triclinic La5NiRe3O16 in No. 2 by r2SCAN+U -> magnetic moment 0.00 μB/atom
triclinic C9H8BrNO2 in No. 2 by hybrid DFT (HSE06) -> computed band-gap energy 2.69 eV
CdCN3H6I3 in Cc by r2SCAN+rVV10 -> cell volume per atom 18.5 Å3/atom
tetragonal YRhZnSi2 in No. 119 by DFT (r2SCAN) -> ε2 at 3 eV excluding the intraband (Drude) term 13, ε2 at 5 eV excluding the intraband (Drude) term 8.5
monoclinic RaCoTeO6 in No. 5 by r2SCAN+U -> Vzz(Te) 5.05 ×10²¹ V/m², EFG asymmetry parameter η at the Te site 0.17
tetragonal Y4Rh3Pd in No. 123 by DFT (r2SCAN) -> computed band-gap energy 0.00 eV
triclinic CaBiO(PO4) in No. 2 by GW (G0W0 from r2SCAN) -> computed smallest direct gap 5.90 eV, Z_VBM 0.80, spectral weight of the quasiparticle peak at the CBM 0.84, computed energy gap including spin-orbit interaction 5.43 eV, computed direct band gap with SOC 5.47 eV
rhombohedral Sc8P3NS3 in No. 166 by DFT (r2SCAN) -> ε2 at 3 eV excluding the intraband (Drude) term 7.6, ε2 at 5 eV excluding the intraband (Drude) term 7.0
rhombohedral Ce5Gd2O13 in No. 160 by DFT (r2SCAN) -> formation enthalpy -3.68 eV/atom
Rb2NiO2 in I4/mmm by r2SCAN+U -> magnetic moment 0.00 μB/atom
monoclinic Y6CuTe5 in No. 12 by r2SCAN+rVV10 -> intraband plasma frequency 2.33 eV, r.m.s. Fermi speed 4.55 ×10⁵ m/s, electrical resistivity times electron MFP 42.1 ×10⁻¹⁶ Ω m², minimum plasma frequency 2.20 eV, highest plasma frequency ωp in any direction 2.39 eV, ρ0λ along the best axis 39.4 ×10⁻¹⁶ Ω m²
trigonal Hf2TiAs3 in No. 164 by DFT (r2SCAN) -> shear modulus 70.4 GPa, modulus of elasticity 176 GPa, Poisson's ratio σ 0.25, ρ 9.14 g/cm^3, modulus of hydrostatic compression 116 GPa, universal anisotropy index (5G_V/GR + KV/KR − 6) 1.4
monoclinic Ag2PbInCl8 in No. 10 by r2SCAN+rVV10 -> local magnetic moment on Ag 0.19 μB
tetragonal Ti10AlSb5 in No. 97 by DFT (r2SCAN) -> worst-axis ρ0λ 32.8 ×10⁻¹⁶ Ω m², spin polarisation of the current 7 %
orthorhombic AgZn14Ga in No. 38 by DFT (r2SCAN) -> 4d-projected local density of states at the Fermi level per eV per silver atom 0.042, 3d-projected local density of states at the Fermi level per eV per zinc atom 0.005, 4s-projected local density of states at the Fermi level per eV per gallium atom 0.051, 4p-projected local density of states at the Fermi level per eV per gallium atom 0.35
Ba2IrN in I-42d by r2SCAN+rVV10 -> free-carrier plasma energy without interband screening 3.42 eV, smallest principal Drude plasma energy ħω_p 1.75 eV, lowest plasmon frequency 10.10 eV, localised surface plasmon Q factor (−ε1/ε2) for 633 nm light 0.06, fraction of incident sunlight absorbed by an opaque specimen 53 %, luminous transmittance of a 10 nm thick film 49 %
SrNdAgS3 in C2/m by r2SCAN shifted to the HSE06 gap -> long-wavelength refractive index 2.43, optical permittivity ε_opt 5.91, real part of the complex refractive index at 589 nm 2.62, long-wavelength birefringence 0.035, optical birefringence at 589 nm 0.080, threshold energy for direct absorption of 1 per micrometer 2.50 eV
hexagonal Hf3Mn3Ge2Si in No. 189 by DFT (r2SCAN) -> Vzz(Hf) -6.12 ×10²¹ V/m², EFG asymmetry parameter η at the Hf site 0.05, absolute value of eQV_zz/h at the hafnium nucleus 498 MHz, highest pure quadrupole resonance frequency of hafnium 107 MHz, Vzz(Mn) 1.18 ×10²¹ V/m², EFG asymmetry parameter η at the Mn site 0.05
Sc4GaAsTe2 in P2/m by DFT (r2SCAN) -> Vzz(Ga) 3.95 ×10²¹ V/m², EFG asymmetry parameter η at the Ga site 0.36, absolute value of eQV_zz/h at the gallium nucleus 16.3 MHz, highest pure quadrupole resonance frequency of gallium 8.34 MHz, Vzz(As) -0.55 ×10²¹ V/m², EFG asymmetry parameter η at the As site 0.08
tetragonal TaMn2FeC in No. 123 by DFT (r2SCAN) -> density of states at the Fermi level 0.33 per eV per atom
triclinic Cs4Ni3O6 in No. 2 by hybrid DFT (HSE06) -> computed band-gap energy 2.03 eV
triclinic V3SeI3Br4 in No. 1 by r2SCAN+U+rVV10 -> formation enthalpy -0.80 eV/atom
orthorhombic Mg2Pd3Sn in No. 65 by DFT (r2SCAN) -> minimum Mg–Pd interatomic distance 2.76 Å, minimum Pd–Sn interatomic distance 2.77 Å
monoclinic BaZrWN4 in No. 11 by DFT (r2SCAN) -> number of 2p electrons per nitrogen atom in filled states 4.2, occupied N 2p band center relative to the valence band maximum -2.35 eV
Sn4SbSeS2 in P2/m by r2SCAN+rVV10 -> worst-axis ρ0λ 25.4 ×10⁻¹⁶ Ω m²
monoclinic NiPt in No. 3 by DFT (r2SCAN) -> N(EF) including spin-orbit coupling 0.88 per eV per atom, cohesive energy Ec including the spin-orbit interaction 4.91 eV/atom
Rb3Sr2CaCl9 in P-3m1 by r2SCAN+rVV10 -> Vzz(Sr) -0.32 ×10²¹ V/m², EFG asymmetry parameter η at the Sr site 0.00, absolute value of eQV_zz/h at the strontium nucleus 2.39 MHz, highest pure quadrupole resonance frequency of strontium 0.398 MHz, Vzz(Ca) 0.153 ×10²¹ V/m², EFG asymmetry parameter η at the Ca site 0.00
Ti5Au6Al in Immm by DFT (r2SCAN) -> worst-axis ρ0λ 26.6 ×10⁻¹⁶ Ω m², spin polarisation of the current -30 %
orthorhombic Ca3Ni6Sb4As2 in No. 71 by DFT (r2SCAN) -> ε′(633 nm) 0.33, imaginary permittivity ε″ at 633 nm 14
trigonal YCrSbO6 in No. 163, 121Sb Mössbauer spectrum by DFT (r2SCAN) -> isomer shift at Sb nuclei (InSb standard) 7.86 mm/s, electric quadrupole interaction parameter eQV_zz for antimony -1.86 mm/s, Vzz(Sb) 4.25 ×10²¹ V/m², EFG asymmetry parameter η at the Sb site 0.00
CaRhZnSi2 in I-4m2 by DFT (r2SCAN) -> reflectance at 450 nm 40 %, reflectance at 550 nm 37 %, reflectance at 633 nm 45 %, reflectance at 650 nm 49 %
KInAl2Cl8 in R-3 by r2SCAN+rVV10 -> electron effective mass for density of states calculations 0.78 m_e, conduction-band effective DOS at 300 K 1.7e+19 cm^-3, E_CB2 − E_CB1 0.68 eV, hole mass 11 m_e, hole DOS effective mass 16 m_e, effective density of states for holes at T = 300 K 1.6e+21 cm^-3